Simulation summary

- rhombohedral cobalt metastannate (CoSnO<sub>3</sub>) [R-3, #148]: SevenNet-l3i5 (machine-learned potential) (remark: without LO-TO splitting) top optical phonon 554 cm⁻¹
- L12-ordered Pt<sub>3</sub>Ni: PBEsol (remark: without LO-TO splitting) top optical phonon 213 cm⁻¹